Simulation summary

diffusion of the interstitial H along the Σ9 (221)[1-10] symmetric tilt grain boundary in CsCl-type RuAl was studied in RPBE (remark: not checked against measurements), where its E_segr vs the same defect in bulk RuAl (<0 = bound) equals -0.39 eV.
Within DFT-PBEsol, diffusion of the interstitial C along the coincidence interface of RuAl(110) with O-terminated α-quartz SiO2(0001) (matched at 10:6 surface cells, rotated by 0°, SiO2 strained by 1.1% and -1%) (remark: the same calculation in r2SCAN missed its lab check; an idealized interface; some host atoms leave their sites in the lowest form; not relaxed in its magnetic state; the interface was relaxed in a higher electronic state) is found to have an E_segr vs the same defect in bulk RuAl (<0 = bound) of -0.56 eV.